Task: estimate the r2SCAN result for a (251)-oriented Nb4V2Si5 surface in Ibam, #72.
Answer: surface formation energy 2.38 J/m^2

Task: estimate the r2SCAN result for a (001)-oriented Ga2Se5 surface in C2, #5.
Answer: surface formation energy 0.07 J/m^2

Q: What does r2SCAN give for a (331)-oriented Mg2FeH6 surface in Fm-3m, #225 (non-spin-polarized)?
A: The surface formation energy is 0.87 J/m^2.

Task: estimate the r2SCAN+rVV10 result for the (100) surface of CaAgSb in Pnma.
Answer: surface formation energy 0.90 J/m^2

Task: estimate the PBEsol result for a (01-18)-oriented Zr3TiN4 surface in R-3m, #166.
Answer: surface formation energy 1.54 J/m^2

Task: estimate the r2SCAN result for a (110)-oriented Bi2CoFeO6 surface in P4mm, #99.
Answer: surface formation energy 0.97 J/m^2

Q: What does r2SCAN give for a (100)-oriented FeSbS surface in P2_1/c, #14 (non-spin-polarized)?
A: The surface formation energy is 1.08 J/m^2.

Task: estimate the r2SCAN+rVV10 result for the (010) surface of ZnSnAsP in Cc.
Answer: surface formation energy 0.86 J/m^2

Q: What does r2SCAN give for a (10-12)-oriented LaMg2Bi2 surface in P-3m1, #164?
A: The surface formation energy is 0.43 J/m^2.

Q: What does r2SCAN give for a (101)-oriented Co3Ga2Sn2 surface in Immm, #71?
A: The surface formation energy is 0.98 J/m^2.

Task: estimate the r2SCAN result for a (110)-oriented HfTa3Si2 surface in Fmm2, #42.
Answer: surface formation energy 2.54 J/m^2

Q: What does r2SCAN give for the (01-18) surface of LaMg2Ni9 in R-3m?
A: The surface formation energy is 1.79 J/m^2.

Q: What does r2SCAN give for the (210) surface of CaPdBi in Pnma?
A: The surface formation energy is 0.74 J/m^2.

Q: What does r2SCAN give for a (211)-oriented LiPdH3 surface in Pm-3m, #221?
A: The surface formation energy is 0.80 J/m^2.

Q: What does PBEsol give for a (0001)-oriented Hf5AgSn3 surface in P6_3/mcm, #193?
A: The surface formation energy is 1.67 J/m^2.

Q: What does r2SCAN give for a (11-20)-oriented Ni5In surface in P6/mmm, #191?
A: The surface formation energy is 1.61 J/m^2.